Simulation summary

Within DFT-PBEsol, the band of the Ge-H stretch of GeH2 bonded to two Si (the lower in wavenumber of 2 such; one mode per cell) at the reacting site before the step Cl* + H* → HCl(g) (with both atoms from the first of two neighbouring top atoms that aren't dimerised (SiH-Cl and GeH-H); each site atom also has an outer H) on otherwise H-passivated Si(001)-(2×1) surface (2.4 nm² cell) is found to have a wave number (harmonic) of 2007 1/cm.